{"formula": "rutile germanium dioxide", "sg": "No. 136", "case": "N(O)-As(Ge) pair, charge +1, spin 1/2, about Cs symmetry, nucleus: Ge with 5 O at 1.85 to 1.94 Å and 1 N at 1.93 Å, 1.93 Å from the atom with the most spin", "xc": "HSE06 hybrid DFT", "remark": "the isotropic part lacks core polarization", "a_iso(⁷³Ge) [MHz]": 17.0, "⁷³Ge anisotropic hf coupling A_aniso (A∥ = A_iso + 2A_aniso) [MHz]": 0.48}
{"formula": "diamond-cubic germanium", "case": "C(Ge)-Bi(Ge) pair, at the measured lattice, charge 0, spin 1/2, about C3v symmetry, nucleus: Ge with 4 Ge at 2.44 to 2.46 Å, 3.65 Å from the atom with the most spin, mean of 3 alike", "xc": "HSE06 hybrid DFT", "remark": "the isotropic part lacks core polarization", "a_iso(⁷³Ge) [MHz]": -7.70, "⁷³Ge anisotropic hf coupling A_aniso (A∥ = A_iso + 2A_aniso) [MHz]": -0.50}